Calculated properties

According to B3LYP-D4/C-PCM, the first transition state in the aqueous cleavage of the Si-N bond of Si(OH)3-NHSiH3 (a cluster model of silicon nitride) by water (4 further explicit waters, in pure water, associative path; at this point: Si-O forms) has a Si(central)–N(leaving) bond length of 1.915 Å, a modulus of the imaginary frequency ω_i of 142 cm-1, a silicon–oxygen separation along the forming bond of 2.315 Å and a forming bond–leaving group bond angle of 171 degrees.
At the B3LYP-D4/C-PCM level, the third transition state of NH3-aided water attack on the silicon nitride model cluster Si(OH)3-NHSi(OH)3 in aqueous solution (Si–N cleavage pathway) (3 further explicit waters, etchant at 1 mol/L, associative path; at this point: Si-N breaks) shows a Si(central)–N(leaving) bond length of 2.414 Å and a modulus of the imaginary frequency ω_i of 157 cm-1.
According to B3LYP-D4/C-PCM, the third intermediate in the aqueous cleavage of the Si-N bond of Si(NHSiH3)2F-NHSiH3 (a cluster model of silicon nitride) by water (helped by acetic acid) (3 further explicit waters, etchant at 1 mol/L, associative path; at this point: adduct) has a Si(central)–N(leaving) bond length of 2.022 Å, a Si–O distance to the incoming group of 1.683 Å and an entering group–reaction centre–leaving group bond angle of 86 degrees.
At the ωB97X-D3(BJ) level, the transition state of the gas-phase ligand exchange Rh(Me-amd)(CO)2 + Si2H6 → RhH(CO)2 + CH3NC(CH3)N(CH3)SiH2SiH3 (singlet path; Me-amd: N,N'-dimethylacetamidinate) shows an interatomic distance R(Si-N) of the incipient bond of 2.47 Å and a MBO of the forming Si–N bond of 0.17.
At the B3LYP-D4/C-PCM level, the first transition state in the aqueous cleavage of the Si-N bond of SiF3-N(SiH3)2 (a cluster model of silicon nitride) by H3PO4 (2 further explicit waters, etchant at 1 mol/L, associative path; at this point: Si-O forms) shows a Si(central)–N(leaving) bond length of 1.681 Å, a modulus of the imaginary frequency ω_i of 127 cm-1, a silicon–oxygen separation along the forming bond of 2.560 Å and a forming bond–leaving group bond angle of 80 degrees.